First-principles data

Crystal	Symmetry	Case	Functional	Result
monoclinic Cu2 O7 Sr4	P2_1/c	(1 0 -3) surface plane	r2SCAN	surface formation energy 0.97 J m-2
tetragonal Ge1 O6 Sn2	P4_2/mnm	-	r²SCAN+rVV10	volume per atom 11.0 Å3/atom
triclinic Bi15 Co1 O48 Y16	P1	-	HSE06	calculated band-gap energy 3.04 eV
Sr2ZnS3	Pnma	Na on Zn's site	r²SCAN, against HSE06's band edges	acceptor CTL w.r.t. VBM 0.55 eV; energy separation between the deepest defect level and the nearest band edge 0.55 eV